First-principles data

RPBE//rev-vdW-DF2 run on SiH2N(CH3)2 adsorbed on Si-terminated t-MoSi2(112) (remark: the same calculation in rev-vdW-DF2 missed its lab check) finished: formation energy ΔE_f with respect to gaseous CH4, NH3, SiH4 and H2 = 1.45 eV
HISS run on O interstitial in low-density amorphous InGaZnO4 (5.24 g/cm³), at a site where it rests at charge 0 as a peroxide ion, with O bonded to Ga at 1.93 Å, Zn at 2.25 Å, In at 2.48 Å, and O bonded to Zn at 2.11 Å, In at 2.15 Å, Zn at 2.38 Å, Fermi level at the conduction band minimum, against ½O2 (remark: a learned potential made the glass; not checked against measurements, and a related check on crystals missed; a single hole may be bound too weakly; one site in one model; a lower form of another sort isn't counted) finished: energy of formation for charge state -1 = -0.46 eV
binary-encounter-Bethe (BEB) theory on Hartree-Fock orbitals with an ωB97M-V threshold run on gaseous Ni(O2CH)2, name: bis(formato)nickel (remark: not checked against measurements; Hartree-Fock's electronic state may differ from DFT's; a ground state's spin is unsure) finished: 12 eV total electron ionisation (EI) cross-section = 0.115 Å², 15 eV total electron ionisation (EI) cross-section = 0.701 Å², 20 eV total electron ionisation (EI) cross-section = 2.31 Å², 30 eV total electron ionisation (EI) cross-section = 5.57 Å², 50 eV total electron ionisation (EI) cross-section = 9.07 Å², 70 eV total electron ionisation (EI) cross-section = 10.5 Å²
HSE run on Sn_In near the a-HfO2/a-In2O3 interface, 0.3 Å into the amorphous In2O3 from interface 1 (remark: one site in one model; shallow levels aren't counted) finished: Fermi-level-independent charge state in the band gap of amorphous In2O3 = 1 e
r²SCAN run on amorphous phase of In-Ga-Zn-O with 2:1:1 cation stoichiometry, O atom (bonded to 3 In and 1 Ga; 3.39 Å from the defect) at interstitial H (charge +1; as a hydroxyl; nearest metals In at 2.6 Å, Ga at 2.6 Å, In at 2.6 Å, Ga at 2.6 Å and In at 2.9 Å) (remark: such values missed their lab check; a learned potential made the glass; includes a lasting rearrangement of the glass) finished: C_Q (e²qQ/h) of ¹⁷O = 2.30 MHz, electric field gradient asymmetry parameter = 0.46
scalar-relativistic r2SCAN run on an isolated pair of neutral Mg and Rh atoms, lowest electronic state found finished: gap from the lowest to the next electron configuration found with the atoms 0.2 Å apart = 0.77 eV, gap from the lowest to the next electron configuration found with the atoms 0.25 Å apart = 0.75 eV, gap from the lowest to the next electron configuration found with the atoms 0.3 Å apart = 0.67 eV, gap from the lowest to the next electron configuration found with the atoms 0.35 Å apart = 0.54 eV, gap from the lowest to the next electron configuration found with the atoms 0.4 Å apart = 0.31 eV, gap from the lowest to the next electron configuration found with the atoms 0.5 Å apart = 0.92 eV
ωB97X-D3(BJ) run on gas-phase reaction MoCl5 + C6H5OH → Mo(OC6H5)Cl4 + HCl, second reactant: a molecular model of a phenolic hydroxyl; surface modeled: an oxidised carbon mask, or a resist finished: reacting Mo-Cl bond length in reactant 1 = 2.28 Å, Mo-Cl Mayer BO (reacting bond, reactant 1) = 1.13, q_Hirshfeld(Mo) in the first reactant = 0.65 e, internuclear distance of the reacting H–O bond in the second reactant = 0.96 Å, BO_Mayer(H–O) of the reacting bond in reactant 2 = 0.96
harmonic transition-state theory on RPBE//rev-vdW-DF2 run on fragmentation of adsorbed Ta(CH3)2Cl2 into Ta(CH3)Cl2 and CH3 adspecies on Si-terminated TaSi2(10-12) (remark: the surface itself rearranges; the saddle has no imaginary mode on a rigid slab; the saddle is mainly another motion than the bond's breaking) finished: log10 of the rate constant of the forward reaction in s⁻¹ at 200 °C = 8.9, log10 of the rate constant of the forward reaction in s⁻¹ at 300 °C = 9.5, log10 of the rate constant of the forward reaction in s⁻¹ at 400 °C = 10.0, 300 °C reverse rate constant per site at unit coverages, log10(k/s⁻¹) = -1.9
transition-state theory on optB88-vdW//r2SCAN+rVV10 (no better than guessing on published processes) run on clean Cu(111) vs. methylated amorphous SiO2 as a proxy for SiOCH, with Si-CH3 and OH densities of 2.8 and 1.4 nm⁻², initial uptake of RuO4 after the inhibitor butanoic acid (100 Pa; a full layer wherever it stays), precursor at 10 Pa (remark: r2SCAN+rVV10 missed its lab check on sticking probabilities; first steps on ideal surfaces, not a film's selectivity; one patch of a glass that a learned potential made; the slab may have a lower form; this approach missed its lab check on selectivity; uptake on Cu(111) is rough; uptake on SiOCH may be too low) finished: log10 of the uptake rate ratio of Cu(111) to SiOCH at 150 °C = -1.2
rev-vdW-DF2 run on C_Si defect in the topmost plane of the Si-terminated (011) surface of PtSi, axes b < a < c (remark: metastable, as the impurity lies lower away from the site) finished: height h of C above the top atoms of the bare surface = -0.33 Å, off-site relaxation distance of carbon = 0.58 Å, nearest C–Pt separation = 2.03 Å, AIM atomic charge q_C = -0.35 e, maximum host-atom displacement = 0.25 Å
rev-vdW-DF2 run on reaction 7 AlH3(N(CH3)3)(g) + TiCl4(g) → Al3Ti(s) + 4 AlH2Cl(g) + 7 N(CH3)3(g) + 13/2 H2(g) (remark: this method missed its lab check, putting depositions too far uphill) finished: reaction energy without zero-point or thermal corrections = 2.60 eV, ΔG at 200 °C with each gas at 1 bar = -3.93 eV, ΔG at 300 °C with each gas at 1 bar = -5.16 eV, ΔG at 400 °C with each gas at 1 bar = -6.40 eV
ωB97M(2)//PBE0-D3(BJ) run on gas-phase reaction BiH2(iBu) → BiH2 + iBu (remark: not checked against measurements) finished: bond-breaking enthalpy at 298 K = 200.5 kJ mol⁻¹
ωB97M-V without VV10//ωB97X-D3(BJ) run on gaseous InCl3(PMe3), name: trichloro(trimethylphosphine)indium (remark: not checked against measurements) finished: static electronic polarizability (α_xx + α_yy + α_zz)/3 = 21.0 Å³
ωB97M-V//ωB97X-D3(BJ) run on gaseous ZrF3, name: zirconium trifluoride finished: Zr 4d character of the orbital vacated on vertical ionization = 61 %, Zr 5s character of the orbital vacated on vertical ionization = 33 %, RMS radius of the orbital vacated by vertical ionization = 1.6 Å
r²SCAN run on niobium nitride NbN (Fm-3m), in shear on (001) along [110], other stresses relaxed (remark: in r2SCAN the structure is unstable, or nearly so, even before it's strained) finished: shear stress based on instantaneous area at a shear strain γ of 17.5% = 10.4 GPa, shear stress based on instantaneous area at a shear strain γ of 21% = 12.0 GPa, shear stress based on instantaneous area at a shear strain γ of 24.5% = 14.3 GPa, shear stress based on instantaneous area at a shear strain γ of 28% = 17.2 GPa, shear stress based on instantaneous area at a shear strain γ of 31.5% = 20.9 GPa, shear stress based on instantaneous area at a shear strain γ of 35% = 24.6 GPa
HSE06 on r2SCAN geometries (VASP) run on gallium arsenide GaAs (F-43m), Si substituting for Ga at the (110) antiphase boundary, after sliding sideways from the ideal structure, charge +1 (remark: not checked against measurements; the reference site may not be converged) finished: E_seg at the site nearest the fault plane, negative for binding = -0.215 eV
r2SCAN on r2SCAN+rVV10 geometries run on pristine RuAl(110), intact adsorbed BMe3, coverage 1.00 per nm² finished: work function with the adsorbate present = 4.25 eV
transition-state theory with Eckart tunneling on r2SCAN-D4//ωB97X-D3(BJ) run on reaction of WOF4 with HI to form WOF3I and HF in the gas phase (remark: the same calculation in ωB97M-V missed its lab check on rates) finished: base-10 logarithm of the limiting high-pressure rate constant k_∞ in cm³ molecule⁻¹ s⁻¹ at 100 °C = -20.4, base-10 logarithm of the limiting high-pressure rate constant k_∞ in cm³ molecule⁻¹ s⁻¹ at 200 °C = -18.9, base-10 logarithm of the limiting high-pressure rate constant k_∞ in cm³ molecule⁻¹ s⁻¹ at 300 °C = -17.8, base-10 logarithm of the limiting high-pressure rate constant k_∞ in cm³ molecule⁻¹ s⁻¹ at 400 °C = -17.1
RPBE run on Mg segregant at the Ti-terminated Rh(111)/TiN(111) coincidence interface, one solute atom per 1.00 nm², matched at 16:13 surface cells, rotated by 13.9°, TiN strained by -0.4% and -0.4% (remark: not checked against measurements; an idealized interface, with no sites tried inside the TiN) finished: minimum segregation energy over all sites, relative to a substitutional site in bulk Rh (negative if bound) = -0.13 eV
r2SCAN ΔSCF on r2SCAN+rVV10 geometries run on bare Co(0001), O atom (in OH; bonded to H, and to 3 Co of the surface) of reacted MeSO3H (split into CH3O2S (on Co) and OH (on Co)), coverage 1.19 per nm² (remark: not checked against measurements; other products may be lower) finished: core-level O 1s binding-energy shift (relative to O bonded to H and S in gaseous MeSO3H, after adding the adsorbate-free surface's work function) = -3.67 eV, initial-state part of the O 1s shift (relative to O bonded to H and S in gaseous MeSO3H, after adding the adsorbate-free surface's work function) = -0.09 eV, final-state (screening) part of the O 1s shift (relative to O bonded to H and S in gaseous MeSO3H, after adding the adsorbate-free surface's work function) = -3.58 eV
r2SCAN+rVV10 run on β-Si3N4(0001) with 6.0 NH2 and 6.0 NH per nm², etch step (*N)2(*NH)Si(NH2) + SF4(g) → (*N)2(*NH)SiF + SF3(NH2)(g) (SF4 replacing NH2), 1.50 nm² cell finished: length of the newly formed Si-F bond in the product = 1.61 Å
transition-state theory on r2SCAN+rVV10 run on bare Mo(110), reaction RuCp2 → C10H9Ru* + H* (by C-H scission; RuCp2 = bis(cyclopentadienyl)ruthenium), 1.12 nm² cell, gas at 10 Pa (remark: this method missed its lab check on sticking probabilities; crowded by its periodic images; the adsorbed molecule has a nearly broken bond) finished: activation energy for reaction out of the adsorbed state from the Arrhenius equation at 250 °C = 0.49 eV, log10 of the prefactor of the reaction from the adsorbed state in s⁻¹ at 250 °C = 12.4, log10[k(250 °C)/s⁻¹] for the adsorbed precursor state reacting = 7.7
LC-ωPBE-D3(BJ)/SMD//B3LYP-D4 run on splitting of SiH2(OH)-Si(SiH3)(GeH3)2 (a cluster standing in for SiGe) at its Si-Si bond by HF in water, 3 further explicit waters, etchant at 1 mol/L, associative path (remark: this method missed its lab check) finished: ΔG of the reactant complex vs. separated reactants (25 °C) = 20.6 kJ mol⁻¹, G_rel of the 1st TS (Si–F formation with 2-fold H transfer, 25 °C, separated reactants as reference) = 54.5 kJ mol⁻¹, relative Gibbs energy of intermediate 1 (adduct, 25 °C, separated reactants = 0) = 51.2 kJ mol⁻¹, Gibbs free energy ΔG at 25 °C of the second transition state, in which the Si–Si bond breaks, referenced to infinitely separated reactants = 85.8 kJ mol⁻¹, ΔG of the second intermediate vs. separated reactants (bond broken, new group bound to the center, 25 °C) = 68.4 kJ mol⁻¹, Gibbs free energy of the product complex relative to the separated reactants at 25 °C = -72.4 kJ mol⁻¹
HSE06 on r2SCAN geometries run on amorphous In-Ga-Zn oxide (In:Ga:Zn = 1:1:4), O atom (bonded to 1 In and 3 Zn; 3.46 Å from the defect) at an O vacancy (charge 0; the missing O was bonded to 1 Ga and 2 Zn; nearest metals Zn at 1.5 Å, Ga at 1.6 Å, Zn at 1.8 Å, Zn at 3.4 Å and In at 3.6 Å) (remark: such values missed their lab check; a learned potential made the glass) finished: C_Q (e²qQ/h) of ¹⁷O = 2.46 MHz
RPBE//rev-vdW-DF2 run on decomposition of surface-bound CH3CH(CH3)OH to surface-bound CH3CH(CH2)OH and hydrogen adatom on Ru(0001) finished: activation energy from the adsorbed reactant = 0.86 eV, apparent activation barrier, referenced to the gas-phase reactant = 0.84 eV
HSE06 on r2SCAN geometries run on amorphous phase of In-Ga-Zn-O with 1:3:2 cation stoichiometry, In atom (bonded to 5 O at 2.09 to 2.18 Å), defect-free, quenched sample 4 (remark: such values missed their lab check, which had only other elements; a learned potential made the glass) finished: quadrupole coupling constant C_Q of ¹¹⁵In = -244 MHz
r2SCAN + a Boltzmann size-effect model run on RhZn (Pm-3m), (110) top surface, current along [001], single crystal with fully diffuse surfaces (remark: not checked against measurements; its bulk resistivity comes from a calculation that missed its lab check) finished: square-wire resistivity at 295 K and 5 nm linewidth = 20.9 micro-ohm cm, square-wire resistivity at 295 K and 10 nm linewidth = 12.8 micro-ohm cm, square-wire resistivity at 295 K and 20 nm linewidth = 8.62 micro-ohm cm
B2GP-PLYP-D3(BJ)//ωB97X-D3(BJ) run on gas-phase dissociation GaF3(PMe3) → GaF2(PMe3) + F (remark: not checked against measurements) finished: bond strength (BDE, 0 K) = 5.69 eV
optB88-vdW//rev-vdW-DF2 run on niobium silicide Nb5Si3 (I4/mcm) finished: heat of formation at 298 K from harmonic phonons = -0.589 eV/atom
r2SCAN+rVV10 run on Si4O5N2 glass, reaction Si-O + NH3 → Si-NH2 + H-O of one molecule with one Si-O bond, lowest found in a search over such bonds (remark: barely checked against measurements; a learned potential made the glass; probably about 0.2 eV too low, to judge by coupled cluster on molecules) finished: transition-state energy relative to the gas-phase molecule and pristine glass = 0.22 eV
r²SCAN run on Rh (Fm-3m), free-standing 2.28 nm thick (100) film, 12 atomic layers, 300 K, current along [011], by projection on atomic spheres finished: layer-resolved ballistic conductance fraction (layer 1 from the top) = 9.5 %, layer-resolved ballistic conductance fraction (layer 2 from the top) = 8.7 %, layer-resolved ballistic conductance fraction (layer 3 from the top) = 7.4 %, layer-resolved ballistic conductance fraction (layer 4 from the top) = 8.3 %, layer-resolved ballistic conductance fraction (layer 5 from the top) = 8.3 %, layer-resolved ballistic conductance fraction (layer 6 from the top) = 7.8 %
optB88-vdW//r2SCAN+rVV10 run on a-HfO2 with a surface OH coverage of 6.7 per nm², reaction O-H* + Hf(NMe2)4 → O-Hf(NMe2)3* + HNMe2 (Hf(NMe2)4 = tetrakis(dimethylamido)hafnium) at a full inhibitor layer of butanethiol (bound by BuSH + OH* → C4H9S* + H2O; 3.3 per nm²), less one molecule per cell,, 1.19 nm² cell (remark: not checked against measurements; an unconfirmed saddle; one patch of a glass that a learned potential made) finished: apparent activation energy relative to the separated reactants = -1.25 eV, shift of the transition-state energy by the inhibitor, inhibited less uninhibited surface, each at its best site = 0.77 eV